Calculated properties

formula & symmetry & case & method & remark & result \\
\hline
Mo(CO)6 adsorbed on aminated monoclinic HfO2(001), with 3.8 bridging NH2 and 3.8 bridging OH per nm² & - & coverage 0.95 per nm², intact & rev-vdW-DF2//r²SCAN+rVV10 & not checked against measurements; the surface is metastable, as it has a lower form & adsorption energy, negative when adsorption is favourable -0.43 eV \\
centrosymmetric tetragonal P42/nmc ZrO$_2$ with Se on 3.12% of the anion positions & - & fully relaxed Zr$_{32}$O$_{62}$Se$_2$ supercell & LDA & not checked against measurements; the tetragonal cell is distorted, and is tetragonal only on average; the cell is held, and may deform if free & average high-frequency dielectric constant ε$_∞$ 5.83 \\
TaC (tantalum carbide) & Fm-3m, #225 & freestanding 0.39-nm-thick (111)-oriented thin film, conduction along [1-21] at 300 K, 3 layers of atoms, each face ending in tantalum & PBEsol on rescaled r²SCAN geometries & not checked against measurements & ballistic electrical conductance per unit transverse length 5.79 G₀/nm; ballistic conductance normalised to cross-sectional area 1.17 ×10¹⁵ S/m²; Sharvin conductance per unit area relative to the bulk value 1.05; CRTA conductivity divided by the bulk value at identical τ 0.420 \\
amorphous In-Ga-Zn-O (In:Ga:Zn = 2:3:1) & - & In atom (bonded to 5 O; 2.62 Å from the defect) at interstitial H (charge -1; as a hydroxyl; nearest metals In at 2.6 Å, Ga at 2.8 Å, In at 2.9 Å, Ga at 3.0 Å and In at 3.1 Å) & LAK on r²SCAN geometries & such values missed their lab check, which had only other elements; a learned potential made the glass; metals trap two of the electrons, and in HSE06 such forms are almost never as stable as charge +1; includes a lasting rearrangement of the glass & nuclear quadrupole interaction constant C_Q(¹¹⁵In) 159 MHz \\
pseudomorphic Si0.5Ge0.5 on Si(001) & - & Ge atom (bonded to 3 Si at 2.37 to 2.40 Å and 1 Ge at 2.44 Å; 3.9 Å from the defect's centre; 4.9 Å into the Si0.5Ge0.5 from the interface) at a Ge vacancy (charge 0; 2.1 Å into the Si0.5Ge0.5 from the interface) in a stack & r²SCAN ΔSCF on HSE06 geometries & atoms' shifts narrowly missed their lab check; one small model of the interface & Ge 2p BE shift (reference: mean line position inside defect-free Si$_{0.5}$Ge$_{0.5}$) -0.13 eV \\
aqueous SiH$_2$(GeH$_3$)-GeH$_3$ + HF + H$_3$O⁺ reaction (Si–Ge cleavage, SiGe cluster model) & - & reactants plus 3 explicit H2O, preformed etchant complex conc. 1 M, associative mechanism, alt. to lowest path found & PBE0-D3(BJ)/SMD//B3LYP-D4 & this method missed its lab check; rough, as a constrained structure stands in for a saddle; ωB97M-V's barriers for Ge and SiGe are far above those from measured etch rates & free energy of activation ΔG$_{act}$ (25 °C, max. rise from reactants or any prior minimum) 135.8 kJ mol⁻¹ \\
amorphous Zr$_2$Al$_2$O$_7$ network & - & one N2 molecule, diffusion bottleneck in a single cell, its center 1.51 Å from the closest atom of the guest-free glass, closest contact d(N–O) = 2.17 Å & rev-vdW-DF2 on r²SCAN+rVV10 geometries & not checked against measurements; a learned potential made the glass; bonds of the glass change; for the intact gas, which may also react with the glass; the gas is partly an ion, which semilocal DFT favours; a lower path may be missing & permeation activation energy E$_P$ (maximum along the most favorable pathway through the glass, measured from the free gas) 5.75 eV; migration energy E$_m$ (deepest site to the peak of the lowest-barrier path across the glass) 3.62 eV \\
reaction N2H4* → 2 NH2* on Ru(10-15) precovered with 1.2 chd per nm² & - & 1.69 nm² cell, chd: 1,3-cyclohexadiene & harmonic transition-state theory on optB88-vdW//rev-vdW-DF2 & the same calculation in rev-vdW-DF2 missed its lab check on clean surfaces' barriers; any barrier to entering the layer is left out & base-10 logarithm of the reaction probability per incident gas molecule at 300 °C, if not blocked by the layer 0.0 \\
hydroxylated wurtzite ZnO(0001), OH_br density = 5.6 nm⁻² (br = bridging) & - & reaction OH* + HCOOH → O2CH* + H2O (surface group's replacement), surface supercell of 1.08 nm² & ωB97M-V//r²SCAN+rVV10 & not checked against measurements; the polar slab has an unscreened field & reaction energy ΔE, separated reactants → separated products, at the most favorable site found -1.05 eV \\
Ta$_2$C (tantalum hemicarbide) & P-3m1, #164 & vacancy-mediated migration of Na, substitutional on the Ta site, paired with V_Ta & r²SCAN & not checked against measurements & solute–vacancy binding enthalpy at 0 K (positive when the pair is bound) 1.35 eV \\
Ti$_2$CN & I4$_1$/amd, #141 & interstitial B diffusion, highest-energy TS for 3D migration, B coordination: 1 N + 1 C & r²SCAN & - & d$_{min}$(B-N) 1.39 Å; d$_{min}$(B-C) 1.47 Å; separation of the boron atom from the closest ideal B-neighboring nitrogen lattice site 1.44 Å; jump length λ of the boron atom 1.78 Å \\
diamond-cubic Ge & Fd-3m & C on Ge's site next to a vacancy of Ge, at the measured lattice, charge -2, spin 1, about Cs symmetry, nucleus: Ge with 3 Ge at 2.49 to 2.52 Å, 4.19 Å from the atom with the most spin, mean of 2 alike & DD-PBE0 on HSE06 geometries & - & local spin population from Voronoi analysis 0.152 electrons \\
α-gallium nitride & - & interstitial F neighboring a substitutional Mg impurity at the Ga site, charge -1, spin 1/2, about Cs symmetry, nucleus: Mg with 1 F at 1.85 Å and 3 N at 2.00 to 2.04 Å, part of the defect, 2.88 Å from the atom with the most spin & DD-PBE0 on HSE06 geometries & - & C$_Q$(²⁵Mg) 23.1 MHz; local spin population from Voronoi analysis 0.002 electrons \\
C-type dysprosium oxide & - & substitutional Cd impurity at the Dy site, lattice site of multiplicity 8 and Wyckoff letter a, bonded to 6 O, bond lengths averaging 2.28 Å & r²SCAN & this charge state isn't settled & Q$_{Bader}$(Cd), q = +1 1.39 e; Q$_{Bader}$(Cd), q = -1 1.28 e; Q$_{Bader}$(Cd), q = -3 0.13 e \\
gaseous RuF & - & name: ruthenium monofluoride & G0W0@ωB97X-D3(BJ)//ωB97X-D3(BJ) & not checked against measurements & electron binding energy of occupied level 1, numbered downward from the highest with degenerate levels taken together 7.9 eV; electron binding energy of occupied level 2, numbered downward from the highest with degenerate levels taken together 8.8 eV; electron binding energy of occupied level 3, numbered downward from the highest with degenerate levels taken together 9.3 eV; electron binding energy of occupied level 4, numbered downward from the highest with degenerate levels taken together 10.0 eV; electron binding energy of occupied level 5, numbered downward from the highest with degenerate levels taken together 12.3 eV; electron binding energy of occupied level 6, numbered downward from the highest with degenerate levels taken together 12.9 eV \\
gaseous TaF5(SMe2) & - & name: (dimethyl sulfide)pentafluorotantalum & G0W0@ωB97X-D3(BJ)//ωB97X-D3(BJ) & not checked against measurements & electron binding energy of occupied level 7, numbered downward from the highest with degenerate levels taken together 15.5 eV; electron binding energy of occupied level 8, numbered downward from the highest with degenerate levels taken together 15.8 eV; electron binding energy of occupied level 9, numbered downward from the highest with degenerate levels taken together 16.3 eV; electron binding energy of occupied level 10, numbered downward from the highest with degenerate levels taken together 16.7 eV; electron binding energy of occupied level 11, numbered downward from the highest with degenerate levels taken together 17.1 eV; electron binding energy of occupied level 12, numbered downward from the highest with degenerate levels taken together 17.3 eV \\